crystal  space group  case  theory  result
monoclinic ZrTiTe₄  P2/m  Mo_Zr, 1 in 4  DFT (LDA)  density of states N(E) averaged over approximately E_F ± 0.4 eV 0.542 states/eV per atom; spin polarization near the Fermi level 2.99 %; total magnetization of the cell 1.576 Bohr magnetons; max. atomic spin moment m_s 1.038 Bohr magnetons
Ga7Al3  C2/m  (110) surface, 7.7 Å film  DFT-HSE06  density of states N(E) averaged over approximately E_F ± 0.2 eV 0.293 states/eV per atom